{"formula": "HfTa₄NbC₆", "sg": "No. 156", "xc": "rSCAN", "mean density of states in a window of roughly ±0.4 eV centred on EF [states/eV per atom]": 0.288}
{"formula": "ZrTiZn2Si4", "sg": "P4mm", "xc": "PET-OMAD-S (machine-learned potential)", "remark": "without LO-TO splitting", "highest optical phonon frequency at Γ [1/cm]": 371}
{"formula": "AgZn2AlTe4", "sg": "I-42m", "xc": "DFT (LDA)", "electron effective mass m* [m_e]": 0.08}
{"formula": "NbRu₂Cu", "sg": "No. 123", "xc": "hybrid DFT (HSE06)", "ΔHf [eV/atom]": -0.12}
{"formula": "MnNiO₂", "sg": "No. 65", "xc": "DFT (PBEsol)", "lowest optical phonon frequency at Γ (imaginary shown as negative) [1/cm]": -83.90}
{"formula": "W₂CuCS₂", "sg": "No. 156", "xc": "TM", "mean atomic volume [Å³/atom]": 14.1}
{"formula": "SbGa3N3As", "sg": "Cm", "xc": "HISS", "computed E_gap [eV]": 1.17}
{"formula": "SiSe2F5", "sg": "C2/m", "case": "+0.75% shear strain between [100] and [010]", "xc": "rVV10", "remark": "without LO-TO splitting", "highest optical phonon frequency at Γ [1/cm]": 780}
{"formula": "YCuZnAl", "sg": "No. 160", "case": "keeping the CaCuZnAl lattice", "xc": "DFT (r2SCAN)", "mean NN distance [Å]": 2.649, "⟨d⟩ from the Y site to its 14 NNs [Å]": 3.322}
{"formula": "RbTlCuAuI4", "sg": "C2", "xc": "DFT (r2SCAN)", "remark": "doubtful: the cell and its end members may not have kept one structure", "excess enthalpy over a mechanical mixture of I222 RbTlAu₂I₄ and I222 RbTlCu₂I₄ [meV/atom]": -5.389}
{"formula": "ordered Mg₀.₅Zn₀.₅S₀.₇₅Te₀.₂₅", "sg": "No. 160", "case": "biaxial ε∥ = -0.75%, (0001) plane", "xc": "hybrid DFT (HSE06)", "computed minimum direct energy gap [eV]": 1.201, "strain energy [meV/atom]": 0.923, "mean in-plane stress σ∥ (positive = tensile) [GPa]": -0.844}
{"formula": "Zr₆N", "sg": "No. 162", "xc": "SCAN", "mean density of states in a window of roughly ±0.2 eV centred on EF [states/eV per atom]": 0.803}
{"formula": "Rb₂CsIrCl₆", "sg": "No. 87", "xc": "rMS-RPBEl", "computed minimum direct energy gap [eV]": 2.370}
{"formula": "Si₂CSn", "sg": "No. 42", "case": "biaxial ε∥ = -1.5%, (010) plane", "xc": "PET-OMAD-S (machine-learned potential)", "strain energy [meV/atom]": 5.342, "mean in-plane stress σ∥ (positive = tensile) [GPa]": -3.232}
{"formula": "Ag₃RhCu₆", "sg": "No. 6", "xc": "PET-OMat-S (machine-learned potential)", "ΔHf [eV/atom]": 0.13}
{"formula": "Rb6Te2SeS", "sg": "P3", "xc": "DD-RSH-CAM", "computed minimum direct energy gap [eV]": 3.828}
{"formula": "V3Ru", "sg": "Immm", "xc": "DFT (LDA)", "mean density of states in a window of roughly ±0.2 eV centred on EF [states/eV per atom]": 0.668, "Fermi-surface average of vF [10⁵ m/s]": 4.349}
{"formula": "ordered Cd₀.₂Zn₀.₈Te", "sg": "No. 160", "xc": "DFT (PBEsol)", "bulk elastic modulus [GPa]": 48}
{"formula": "Zr₄CdAg", "sg": "No. 123", "xc": "DFT (PBEsol)", "bulk elastic modulus [GPa]": 96}
{"formula": "Sr₃ZnIn₂", "sg": "No. 123", "case": "keeping the Sr₃MgIn₂ lattice", "xc": "DFT (PBEsol)", "mean density of states in a window of roughly ±0.2 eV centred on EF [states/eV per atom]": 0.663, "direction-averaged Drude plasma frequency [eV]": 4.657, "intraband plasma frequency ωp (E ∥ ab) [eV]": 4.711, "bare c-axis plasma frequency ωp,c [eV]": 4.549, "ρ × λ (directional average) [10⁻¹⁶ Ω m²]": 15.42, "in-plane ρλ product [10⁻¹⁶ Ω m²]": 14.98}
{"formula": "gallium niobate", "sg": "No. 82", "xc": "DFT (PBEsol)", "remark": "doubtful", "aggregate compressional wave velocity VP [km/s]": 5.637}
{"formula": "GaAl₂As₃", "sg": "No. 20", "xc": "DD-r2SCANH+SOC", "computed minimum direct energy gap [eV]": 2.182}
{"formula": "ordered Ga₀.₄Al₀.₆Sb", "sg": "No. 119", "xc": "DFT (r2SCAN)", "remark": "without LO-TO splitting", "highest optical phonon frequency at Γ [1/cm]": 340}
{"formula": "indium sulfide", "sg": "No. 70", "expt.": "In2S3 (β, I41/amd): density = 4.613 g/cm³ (single crystal)", "xc": "DFT (PBEsol)", "ρ_calc [g/cc]": 4.777, "mean NN distance [Å]": 2.568, "lattice parameter along the a axis [Å]": 7.490, "lattice constant b [Å]": 10.72, "c [Å]": 22.57, "⟨d⟩ from the In site to its 6 NNs [Å]": 2.635}
{"formula": "C₃GeSi₆", "sg": "No. 160", "xc": "hybrid DFT (HSE06)", "computed E_gap [eV]": 0.00}
{"formula": "Sb₂S₂Se", "sg": "No. 166", "case": "biaxial ε∥ = -0.75%, (0001) plane", "xc": "HSE06+D3", "εzz (z normal to the (0001) plane) [%]": 0.641}
{"formula": "CaYRh2", "sg": "Fm-3m", "case": "on the lattice of CaYPt2", "xc": "r2SCAN+SOC", "mean density of states in a window of roughly ±0.2 eV centred on EF [states/eV per atom]": 0.369, "Fermi-surface average of vF [10⁵ m/s]": 7.879}
{"formula": "BaMgCuAs2", "sg": "I-4m2", "xc": "DFT (PBEsol)", "elastic tensor component C33 [GPa]": 58.03, "elastic tensor component C44 [GPa]": 33.12, "direction-averaged Drude plasma frequency [eV]": 3.424, "intraband plasma frequency ωp (E ∥ ab) [eV]": 3.180, "bare c-axis plasma frequency ωp,c [eV]": 3.867, "ρ × λ (directional average) [10⁻¹⁶ Ω m²]": 21.24}
{"formula": "ordered GaP₀.₄Sb₀.₆", "sg": "No. 119", "xc": "DFT (r2SCAN)", "electron effective mass m* [m_e]": 0.06}
{"formula": "ordered PbZnSe₀.₅S₀.₅Te", "sg": "No. 6", "case": "keeping the Pb₂Sn₂SeSTe₂ lattice", "xc": "hybrid DFT (HSE06)", "remark": "doubtful: a control may not isolate what it is meant to, or may not be quite as described", "mean NN distance [Å]": 2.628}
{"formula": "AgAsSnS4", "sg": "Imma", "xc": "DFT (r2SCAN)", "electron effective mass m* [m_e]": 0.35}
{"formula": "Sc₂NiAs", "sg": "No. 38", "case": "biaxial ε∥ = -2%, (001) plane", "xc": "PET-OMat-S (machine-learned potential)", "strain energy [meV/atom]": 9.343, "mean in-plane stress σ∥ (positive = tensile) [GPa]": -4.258}